Calculations on tetragonal CaPd₃B (P4mm, No. 99) with optPBE-vdW yield a D(E) averaged from about 0.2 eV below to about 0.2 eV above EF of 0.370 states/eV per atom. With rev-vdW-DF2, we obtain for tetragonal Ru₂SiP (P4/mmm, No. 123) a D(E) averaged from about 0.2 eV below to about 0.2 eV above EF of 0.526 states/eV per atom. Calculations on hexagonal MoPt (P6̄m2, No. 187) with optB88-vdW yield a D(E) averaged from about 0.2 eV below to about 0.2 eV above EF of 0.781 states/eV per atom, a Fermi-surface average of vF of 5.610 10⁵ m/s, a direction-averaged Drude plasma frequency of 7.010 eV, a free-carrier plasma energy in the ab plane of 7.209 eV, a Drude ħω_p (c-axis component) of 6.595 eV and a direction-averaged ρλ of 6.340 10⁻¹⁶ Ω m². With PBEsol, we obtain for rhombohedral Zr₂VAl₃ (R3̄m, No. 166) (uniaxial ε_[0001] = +2.4%, ε⊥ = 0) a D(E) averaged from about 0.2 eV below to about 0.2 eV above EF of 0.990 states/eV per atom, a spin polarization near the Fermi level of -3.70 %, a largest single-site spin moment (m_max) of 0.347 Bohr magnetons, a strain energy per atom of 7.016 meV per atom and a uniaxial tensile stress (negative in compression) of 5.423 GPa. With SCAN+rVV10, we obtain for hexagonal Mo₄AlSnC₂ (P6̄m2, No. 187) (at the lattice parameters of Nb₄AlSnC₂) a D(E) averaged from about 0.2 eV below to about 0.2 eV above EF of 0.711 states/eV per atom. Calculations on tetragonal Ir₃Ga₂Al (P4/mmm, No. 123) (+0.75% isotropic strain within the (001) plane) with PBEsol (remark: doubtful: the average over energy may be far from the value at the Fermi level itself, and can even change the other way) yield a D(E) averaged from about 0.2 eV below to about 0.2 eV above EF of 0.422 states/eV per atom. With HSE06, we obtain for orthorhombic MgPt₅ (Cmmm, No. 65) a D(E) averaged from about 0.2 eV below to about 0.2 eV above EF of 0.571 states/eV per atom. Calculations on cubic CrAl (Pm3̄m, No. 221) with r2SCAN+SOC (remark: not the ground state) yield a D(E) averaged from about 0.2 eV below to about 0.2 eV above EF of 0.324 states/eV per atom, a largest single-site spin moment (m_max) of 2.858 Bohr magnetons and a maximum absolute local orbital moment of 0.006 Bohr magnetons. Calculations on EuGe2-type BaSi₂ (at 1 GPa) with PBEsol yield a D(E) averaged from about 0.2 eV below to about 0.2 eV above EF of 0.380 states/eV per atom, a Fermi-surface average of vF of 5.798 10⁵ m/s, a modulus of rigidity (Hill average) of 41.66 GPa, an isotropic Young's modulus in the Voigt–Reuss–Hill (VRH) scheme of 102.2 GPa, a second-order elastic constant C11 of 127.4 GPa and a second-order elastic constant C12 of 41.23 GPa. With HSE06, we obtain for orthorhombic La₂NiSb (Amm2, No. 38) (at the lattice parameters of Sc₂NiSb) a D(E) averaged from about 0.2 eV below to about 0.2 eV above EF of 0.552 states/eV per atom and a Fermi-surface average of vF of 4.514 10⁵ m/s. Calculations on orthorhombic Ni₂Sn (Pmmn, No. 59) with LDA (VWN) yield a D(E) averaged from about 0.2 eV below to about 0.2 eV above EF of 0.466 states/eV per atom. Calculations on tetragonal Nb₃Co₄Cu (I4/mmm, No. 139) with r2SCAN yield a D(E) averaged from about 0.2 eV below to about 0.2 eV above EF of 0.756 states/eV per atom. With r2SCAN+rVV10, we obtain for cubic Ni₂AlSi (Fm3̄m, No. 225) a D(E) averaged from about 0.2 eV below to about 0.2 eV above EF of 0.275 states/eV per atom and a Fermi-surface average of vF of 8.429 10⁵ m/s. With r2SCAN, we obtain for monoclinic VNbW₂C₂ (Pm, No. 6) (at the lattice parameters of TaNbW₂C₂) a D(E) averaged from about 0.2 eV below to about 0.2 eV above EF of 0.453 states/eV per atom, a direction-averaged Drude plasma frequency of 4.996 eV and a direction-averaged ρλ of 10.76 10⁻¹⁶ Ω m². Calculations on trigonal TaMoS₃Te (P3m1, No. 156) with rVV10 yield a D(E) averaged from about 0.2 eV below to about 0.2 eV above EF of 0.484 states/eV per atom, a modulus of rigidity (Hill average) of 27.70 GPa, an isotropic Young's modulus in the Voigt–Reuss–Hill (VRH) scheme of 70.91 GPa, a second-order elastic constant C11 of 171.0 GPa, a second-order elastic constant C12 of 49.00 GPa and a second-order elastic constant C13 of 13.40 GPa. With vdW-DF3-opt1, we obtain for orthorhombic Nb₅Pb₃ (Cmmm, No. 65) a D(E) averaged from about 0.2 eV below to about 0.2 eV above EF of 0.739 states/eV per atom.